Calculated properties

We ran rSCAN on ordered Ba$_2$CaSn$_{0.5}$Ge$_{0.5}$Te$_4$ (C2/m) (remark: doubtful: it includes the strain energy of another functional's geometry) and found that its formation energy from the elements is -1.47 eV/atom.

We ran HSE06 on MgBeGe$_2$P$_4$ (I-4) and found that its formation energy from the elements is -0.31 eV/atom.

We ran SCAN+rVV10 on NbMoGe4 (C2/m) (remark: doubtful: it includes the strain energy of another functional's geometry) and found that its formation energy from the elements is -0.30 eV/atom.

When TaNb3Sn8 (P422) is calculated with PBEsol, the formation energy from the elements is -0.15 eV/atom.

We ran r2SCAN+D3(BJ) on an atomically thin sheet of PdTaF$_6$ (C2/m) (1-layer slab) and found that its formation energy from the elements is -2.63 eV/atom.

When RhAuCuZn (F-43m) is calculated with r2SCAN, the formation energy from the elements is -0.21 eV/atom.

When RbLiSnBrCl$_5$ (P1) is calculated with AM05, the formation energy from the elements is -1.41 eV/atom.

We ran r2SCAN on HfCo$_2$Al$_5$ (I4/mmm) and found that its formation energy from the elements is -0.49 eV/atom.

When Ca3SnSe4 (P4/mmm) is calculated with LDA (remark: doubtful: it includes the strain energy of another functional's geometry), the formation energy from the elements is -1.66 eV/atom.

When Hf3ZnO (Cmcm) is calculated with r2SCAN, the formation energy from the elements is -1.23 eV/atom.

When Sc$_5$BiSe$_4$ (Immm) is calculated with r2SCAN, the formation energy from the elements is -1.59 eV/atom.

We ran MACE-MPA-0 (machine-learned potential) on Cr$_2$AuSe$_4$ (Fd-3m) and found that its formation energy from the elements is -0.39 eV/atom.

When pyrite palladium diselenide is calculated with OFR2 (remark: doubtful: it includes the strain energy of another functional's geometry), the formation energy from the elements is -0.30 eV/atom.

When IrRh (Pmmn) is calculated with SevenNet-l3i5 (machine-learned potential), the formation energy from the elements is -0.03 eV/atom.

When ordered InAs$_{0.2}$Sb$_{0.8}$ (I-4) is calculated with GAM (remark: doubtful: it includes the strain energy of another functional's geometry), the formation energy from the elements is -0.04 eV/atom.

When MgCrAlO$_4$ spinel (Imma) is calculated with HSE06, the formation energy from the elements is -2.58 eV/atom.